Compound & Symmetry & Method & Remark & Formation enthalpy [eV/atom] \\
\hline
ReSnS₄ & C2/m & DFT (r2SCAN) & doubtful: it includes the strain energy of another functional's geometry & -0.39 \\
KGaS2 & C2 & hybrid DFT (HSE06) & - & -1.11 \\
In₂BP₂As & Cm & hybrid DFT (HSE06) & - & -0.10 \\
RuAgNaCl₆ & P312 & DFT (r2SCAN) & - & -0.98 \\
K2NaLaF6 & P4/mcc & BLYP+D3 & - & -3.61 \\
Al₆PtCo₃Ru₂ & P4/mmm & hybrid DFT (HSE06) & doubtful & -0.75 \\
Ni₄Pt₃Ge₄ & P3m1 & DFT (PBEsol) & - & -0.31 \\
In₃Cu & Pm-3m & PET-MAD-S 1.6 (machine-learned potential) & - & 0.18 \\
CdBeSe₂ & I-42d & SOGGA & - & -0.61 \\
Mg6SnSSe6 & R3m & DFT (PBEsol) & - & -1.15 \\
In₂NiIr₂Hf₃Mg & Amm2 & r2SCAN+rVV10 & - & -0.61 \\
Zn₂Ba₂AsSbF₂ & P4mm & DFT (PBEsol) & - & -1.86 \\
Ga₂ZrF₈ & C2/m & PET-MAD-S 1.6 (machine-learned potential) & - & -3.19 \\
GaCuU & P-62m & DFT (PBEsol) & - & 0.07 \\
Ba2HfOS3 & Immm & DFT (r2SCAN) & - & -2.62 \\
CuCo₅Ag₂ & Cmmm & MS-B86bl & doubtful: it includes the strain energy of another functional's geometry & 0.28 \\